Simulation summary

## Hf3CdB4 (P-6m2)
DFT (r2SCAN) results
intrinsic (phonon-limited) resistivity along the easy transport direction at 300 K: 9.25 μΩ cm
maximum-to-minimum directional resistivity ratio: 6.83
r2SCAN electron-phonon resistivity at 77 K in the Ziman approximation: 1.99 μΩ cm
phonon-limited (1/ρ)(dρ/dT) at T = 300 K from r2SCAN: 0.396 % per K
Drude momentum relaxation time at T = 300 K calculated with r²SCAN: 20.6 fs
ħω_p (r²SCAN): 4.29 eV

## Pd2Be (I4/mmm)
DFT (r2SCAN) results
intrinsic (phonon-limited) resistivity along the easy transport direction at 300 K: 2.98 μΩ cm
maximum-to-minimum directional resistivity ratio: 1.64
r2SCAN electron-phonon resistivity at 77 K in the Ziman approximation: 0.45 μΩ cm
phonon-limited (1/ρ)(dρ/dT) at T = 300 K from r2SCAN: 0.387 % per K
Drude momentum relaxation time at T = 300 K calculated with r²SCAN: 28.0 fs
ħω_p (r²SCAN): 7.15 eV

## Co2NiBe5 (P4/mmm)
DFT (PBEsol) results
intrinsic (phonon-limited) resistivity along the easy transport direction at 300 K: 8.72 μΩ cm
maximum-to-minimum directional resistivity ratio: 2.10
phonon contribution to the electrical resistivity at 77 K (Ziman formula): 0.97 μΩ cm
phonon-limited (1/ρ)(dρ/dT) at T = 300 K: 0.44 % per K
electron mean free time in the Drude model at 300 K: 17.1 fs
DFT-PBEsol intraband plasma frequency: 5.20 eV

## rocksalt scandium monoarsenide
DFT (PBEsol) results
intrinsic (phonon-limited) resistivity along the easy transport direction at 300 K: 14.20 μΩ cm
maximum-to-minimum directional resistivity ratio: 1.00
phonon contribution to the electrical resistivity at 77 K (Ziman formula): 1.40 μΩ cm
phonon-limited (1/ρ)(dρ/dT) at T = 300 K: 0.39 % per K
electron mean free time in the Drude model at 300 K: 35.0 fs
DFT-PBEsol intraband plasma frequency: 3.14 eV

## Ti4CdInC2 (P-6m2)
DFT (PBEsol) results
intrinsic (phonon-limited) resistivity along the easy transport direction at 300 K: 11.37 μΩ cm
maximum-to-minimum directional resistivity ratio: 6.08
phonon contribution to the electrical resistivity at 77 K (Ziman formula): 1.89 μΩ cm
phonon-limited (1/ρ)(dρ/dT) at T = 300 K: 0.41 % per K
electron mean free time in the Drude model at 300 K: 21.6 fs
DFT-PBEsol intraband plasma frequency: 3.79 eV

## Y2Ni2In (Cmmm)
DFT (PBEsol) results
intrinsic (phonon-limited) resistivity along the easy transport direction at 300 K: 11.95 μΩ cm
maximum-to-minimum directional resistivity ratio: 3.51
phonon contribution to the electrical resistivity at 77 K (Ziman formula): 3.18 μΩ cm
phonon-limited (1/ρ)(dρ/dT) at T = 300 K: 0.353 % per K
electron mean free time in the Drude model at 300 K: 15.0 fs
DFT-PBEsol intraband plasma frequency: 4.28 eV

## BaPdBi (P63/mmc)
DFT (PBEsol) results
intrinsic (phonon-limited) resistivity along the easy transport direction at 300 K: 50.35 μΩ cm
maximum-to-minimum directional resistivity ratio: 14.71
phonon contribution to the electrical resistivity at 77 K (Ziman formula): 17.36 μΩ cm
phonon-limited (1/ρ)(dρ/dT) at T = 300 K: 0.34 % per K
electron mean free time in the Drude model at 300 K: 4.3 fs
DFT-PBEsol intraband plasma frequency: 3.94 eV

## CaZnSn (P63mc)
DFT (PBEsol) results
intrinsic (phonon-limited) resistivity along the easy transport direction at 300 K: 21.79 μΩ cm
maximum-to-minimum directional resistivity ratio: 2.22

## YRu3B2 (P6/mmm)
DFT (r2SCAN) results
intrinsic (phonon-limited) resistivity along the easy transport direction at 300 K: 24.49 μΩ cm
maximum-to-minimum directional resistivity ratio: 2.06
r2SCAN electron-phonon resistivity at 77 K in the Ziman approximation: 6.26 μΩ cm
phonon-limited (1/ρ)(dρ/dT) at T = 300 K from r2SCAN: 0.371 % per K
Drude momentum relaxation time at T = 300 K calculated with r²SCAN: 6.4 fs
ħω_p (r²SCAN): 4.52 eV

## Sc2PBr2 (P-3m1)
DFT (r2SCAN) results
intrinsic (phonon-limited) resistivity along the easy transport direction at 300 K: 18.63 μΩ cm

## VW (P4/nmm)
DFT (r2SCAN) results
intrinsic (phonon-limited) resistivity along the easy transport direction at 300 K: 9.08 μΩ cm
maximum-to-minimum directional resistivity ratio: 1.06
r2SCAN electron-phonon resistivity at 77 K in the Ziman approximation: 0.99 μΩ cm
phonon-limited (1/ρ)(dρ/dT) at T = 300 K from r2SCAN: 0.39 % per K
Drude momentum relaxation time at T = 300 K calculated with r²SCAN: 10.0 fs
ħω_p (r²SCAN): 7.20 eV

## NbSiP (P4/nmm)
DFT (r2SCAN) results
intrinsic (phonon-limited) resistivity along the easy transport direction at 300 K: 47.40 μΩ cm
maximum-to-minimum directional resistivity ratio: 1.19
r2SCAN electron-phonon resistivity at 77 K in the Ziman approximation: 5.74 μΩ cm
phonon-limited (1/ρ)(dρ/dT) at T = 300 K from r2SCAN: 0.39 % per K
Drude momentum relaxation time at T = 300 K calculated with r²SCAN: 14.3 fs
ħω_p (r²SCAN): 2.61 eV

## LuRh2Sn (I4/mmm)
DFT (PBEsol) results
intrinsic (phonon-limited) resistivity along the easy transport direction at 300 K: 5.66 μΩ cm
maximum-to-minimum directional resistivity ratio: 5.86
phonon contribution to the electrical resistivity at 77 K (Ziman formula): 2.35 μΩ cm
phonon-limited (1/ρ)(dρ/dT) at T = 300 K: 0.35 % per K
electron mean free time in the Drude model at 300 K: 17.1 fs
DFT-PBEsol intraband plasma frequency: 4.75 eV

## RbZn2Sb2 (I4/mmm)
DFT (PBEsol) results
intrinsic (phonon-limited) resistivity along the easy transport direction at 300 K: 25.05 μΩ cm
maximum-to-minimum directional resistivity ratio: 64.37
phonon contribution to the electrical resistivity at 77 K (Ziman formula): 8.67 μΩ cm
phonon-limited (1/ρ)(dρ/dT) at T = 300 K: 0.34 % per K
electron mean free time in the Drude model at 300 K: 7.7 fs
DFT-PBEsol intraband plasma frequency: 4.13 eV

## Li2Pt2H3 (Pmmm)
DFT (r2SCAN) results
intrinsic (phonon-limited) resistivity along the easy transport direction at 300 K: 2.13 μΩ cm
maximum-to-minimum directional resistivity ratio: 2.56
r2SCAN electron-phonon resistivity at 77 K in the Ziman approximation: 0.36 μΩ cm
phonon-limited (1/ρ)(dρ/dT) at T = 300 K from r2SCAN: 0.527 % per K
Drude momentum relaxation time at T = 300 K calculated with r²SCAN: 21.6 fs
ħω_p (r²SCAN): 8.08 eV

## LiMgGa2 (P4/mmm)
DFT (PBEsol) results
intrinsic (phonon-limited) resistivity along the easy transport direction at 300 K: 6.98 μΩ cm
maximum-to-minimum directional resistivity ratio: 1.16
phonon contribution to the electrical resistivity at 77 K (Ziman formula): 1.28 μΩ cm
phonon-limited (1/ρ)(dρ/dT) at T = 300 K: 0.36 % per K
electron mean free time in the Drude model at 300 K: 8.8 fs
DFT-PBEsol intraband plasma frequency: 8.72 eV

## LiLaSnSi (Cmcm)
DFT (PBEsol) results
intrinsic (phonon-limited) resistivity along the easy transport direction at 300 K: 16.13 μΩ cm
maximum-to-minimum directional resistivity ratio: 5.87
phonon contribution to the electrical resistivity at 77 K (Ziman formula): 4.02 μΩ cm
phonon-limited (1/ρ)(dρ/dT) at T = 300 K: 0.37 % per K
electron mean free time in the Drude model at 300 K: 19.2 fs
DFT-PBEsol intraband plasma frequency: 3.20 eV

## Sc3CS2 (P-3m1)
DFT (PBEsol) results
intrinsic (phonon-limited) resistivity along the easy transport direction at 300 K: 19.94 μΩ cm
maximum-to-minimum directional resistivity ratio: 1.06
phonon contribution to the electrical resistivity at 77 K (Ziman formula): 1.84 μΩ cm
phonon-limited (1/ρ)(dρ/dT) at T = 300 K: 0.41 % per K
electron mean free time in the Drude model at 300 K: 12.3 fs
DFT-PBEsol intraband plasma frequency: 4.42 eV

## KCa2Cu2 (P-6m2)
DFT (PBEsol) results
intrinsic (phonon-limited) resistivity along the easy transport direction at 300 K: 6.28 μΩ cm
maximum-to-minimum directional resistivity ratio: 1.38
phonon contribution to the electrical resistivity at 77 K (Ziman formula): 1.29 μΩ cm
phonon-limited (1/ρ)(dρ/dT) at T = 300 K: 0.35 % per K
electron mean free time in the Drude model at 300 K: 38.3 fs
DFT-PBEsol intraband plasma frequency: 4.30 eV

## TiV4B4P3 (P-6m2)
DFT (PBEsol) results
intrinsic (phonon-limited) resistivity along the easy transport direction at 300 K: 16.46 μΩ cm
maximum-to-minimum directional resistivity ratio: 1.72
phonon contribution to the electrical resistivity at 77 K (Ziman formula): 0.96 μΩ cm
phonon-limited (1/ρ)(dρ/dT) at T = 300 K: 0.464 % per K
electron mean free time in the Drude model at 300 K: 27.4 fs
DFT-PBEsol intraband plasma frequency: 3.05 eV

## LaAlGeH (P4/nmm)
DFT (PBEsol) results
intrinsic (phonon-limited) resistivity along the easy transport direction at 300 K: 31.22 μΩ cm
maximum-to-minimum directional resistivity ratio: 1.26
phonon contribution to the electrical resistivity at 77 K (Ziman formula): 7.05 μΩ cm
phonon-limited (1/ρ)(dρ/dT) at T = 300 K: 0.36 % per K
electron mean free time in the Drude model at 300 K: 7.6 fs
DFT-PBEsol intraband plasma frequency: 4.21 eV

## indium monobismuthide (P4/nmm)
DFT (PBEsol) results
intrinsic (phonon-limited) resistivity along the easy transport direction at 300 K: 22.53 μΩ cm
maximum-to-minimum directional resistivity ratio: 1.78
resistivity of a square wire of width 8 nm at 300 K: 38.2 μΩ cm

## Sr2AgO2I2 (I4/mmm)
DFT (PBEsol) results
intrinsic (phonon-limited) resistivity along the easy transport direction at 300 K: 32.69 μΩ cm
maximum-to-minimum directional resistivity ratio: 166.78
phonon contribution to the electrical resistivity at 77 K (Ziman formula): 4.39 μΩ cm
phonon-limited (1/ρ)(dρ/dT) at T = 300 K: 0.45 % per K
electron mean free time in the Drude model at 300 K: 19.1 fs
DFT-PBEsol intraband plasma frequency: 2.29 eV

## Li2Ag3H (P-3m1)
DFT (PBEsol) results
intrinsic (phonon-limited) resistivity along the easy transport direction at 300 K: 3.20 μΩ cm
maximum-to-minimum directional resistivity ratio: 6.78
resistivity of a square wire of width 8 nm at 300 K: 9.0 μΩ cm